Calculated properties

formula	space group	case	functional	remark	lattice thermal conductivity at 300 K for a defect concentration of 1 × 10¹⁷ cm⁻³ [W/(m·K)]	κph (T = 300 K, n_def = 1 × 10¹⁸ cm⁻³) [W/(m·K)]	κ_lat(300 K) at a defect concentration of 1×10¹⁹ cm⁻³ [W/(m·K)]	lattice thermal conductivity (LTC) with 1 × 10^20 defects/cm^3 at T = 300 K [W/(m·K)]	lattice thermal conductivity (LTC) with 1 × 10^21 defects/cm^3 at T = 300 K [W/(m·K)]
4H-silicon carbide	P63mc	P-on-Si substitution, 4H structure, k site of the Si sublattice, defect charge +1, phonon-carrier scattering excluded, isotropic average	HSE06 (partly with r2SCAN force constants) + T-matrix and Boltzmann transport	the same calculation in r2SCAN missed its lab check on dopants that give free carriers; the defect's scattering is probably a little low	472	471	469	452	359